Simulation summary

With r2SCAN+rVV10, we obtain for a shorted capacitor of polar (Pca21) ZrO2 (111) between Ru(0001) electrodes (6 cation planes thick, hcp Ru strained to fit the film, abrupt single-domain model, polarization counted from cubic fluorite, polarized from bottom to top, with one O vacancy just under cation plane 2 from the bottom (by its place in the cubic fluorite), on a site that is fourfold in the bulk, one per 46 Å², neutral cell, planes counted from the interface that the polarization points away from) (remark: not checked against measurements; the defect may be spread over several sites) a defect-induced band shift relative to the Fermi level in cation plane 1 of -0.04 eV, a defect-induced band shift relative to the Fermi level in cation plane 2 of -0.02 eV, a defect-induced band shift relative to the Fermi level in cation plane 3 of 0.00 eV, a defect-induced band shift relative to the Fermi level in cation plane 4 of 0.15 eV, a defect-induced band shift relative to the Fermi level in cation plane 5 of 0.10 eV and a defect-induced band shift relative to the Fermi level in cation plane 6 of 0.02 eV.